Simulation summary

Crystal & Space group & Case & Theory & Remark & Result \\
\hline
RhNaTe2 & P-3m1, trigonal & - & r2SCAN+rVV10 & - & E_f -0.69 eV/atom \\
Ac5BaSe8 & I-4, tetragonal & - & r2SCAN+rVV10 & - & E_f -2.37 eV/atom \\
PtSc4Te & P21/m, monoclinic & - & HSE06 & - & calculated VBM–CBM gap 0.00 eV \\
IrZrSb & F-43m, cubic & - & r2SCAN & - & calculated density 10.61 g/cc; energy relative to competing phases -350 meV/atom; energy of cohesion 6.23 eV/atom \\
Ta12Bi3YO36 & Cm, monoclinic & - & HSE06 with spin-orbit coupling & - & HSE06-calculated overall uniaxial share of spin polarisation at the conduction band edge 92 %; valence-band-edge valley splitting calculated with HSE06 0.000 meV; Eg^dir − Eg (HSE06+SOC) 0.01 eV \\
Co4Fe5Ge(401) surface & C2/m, monoclinic & - & r2SCAN & - & surface energy σ 2.55 J m-2 \\
Ta17AgLi18O36 & Amm2, orthorhombic & - & r2SCAN & - & shear elastic modulus 104 GPa; Young modulus 258 GPa \\
Ca7Ir16NbO48 & C2/m & - & r2SCAN & the magnetic order is undecided & net spin moment 0.01 μ_B/atom \\
Al4CdSb4S & Imm2, orthorhombic & - & r2SCAN & - & shear elastic modulus 29 GPa; Young modulus 75 GPa \\
Ir2GaGe2 & P-3m1 & - & r2SCAN & - & net spin moment 0.00 μ_B/atom \\
TiZr2N & P63/mmc, hexagonal & - & r2SCAN & - & calculated density 6.03 g/cc; energy relative to competing phases 156 meV/atom; energy of cohesion 6.13 eV/atom; DOS at the Fermi level 0.66 per eV per atom \\
NiCo7Si16 & Fm-3m, cubic & phosphorus at an interstitial site & r2SCAN & with one Co atom pushed out of its site, with the framework broken & binding energy for single-P insertion -1.47 eV \\